Formula & Symmetry & Case & Method & Result \\
\hline
Y2Ru3Ir & R-3m & (11-23) surface & r²SCAN & work function 3.7 eV \\
Cs$_2$AuH$_2$ & P2$_1$/m & (102) face & r2SCAN+rVV10 & surface energy 0.2 J/m2 \\
Zn2Be8PoTe9 & Cm & - & r2SCAN+rVV10 & volume 24 Å³/atom \\
Ba3FeSi2O8 & C2/m & interstitial H & r²SCAN & volume that one added H atom takes up 5.0 Å³; change of the cell's net moment with one H atom added 0.11 μB \\
TaNb$_2$B$_4$ & Immm & (141) face & r²SCAN & surface energy 3.0 J/m2 \\
Ni$_{10}$Ir$_5$OsTe$_{32}$ & C2 & - & r²SCAN & energy of formation -0.2 eV/atom \\
LiPtRhO4 & P2/m & - & DD-RSH-CAM with spin-orbit coupling & calculated excess of the least direct gap over the band gap by DD-RSH-CAM 0.08 eV \\
FePt$_4$Ga$_2$ & Ibam & - & r²SCAN & energy of formation -0.5 eV/atom \\
MgSbTe$_2$I & P321 & - & rev-vdW-DF2 & net moment 0.0 μB/atom \\
Zn$_8$In$_3$Ga$_5$O$_{20}$ & R3m & - & r²SCAN & shear modulus 54 GPa; Young's modulus 148 GPa \\
Cu$_3$Re$_2$O$_9$ & P$\bar{1}$ & - & r²SCAN & largest atomic moment 0.43 μB; magnetisation 0.06 T; size of the spin polarisation at Fermi level 100 %; lead of parallel spins over the best other order 8 meV per magnetic atom \\
AlSCl & P-3m1 & - & optB86b-vdW & barrier to sliding 0.80 meV/Å²; barrier to sliding, at the harder gap if there are two 1.25 meV/Å² \\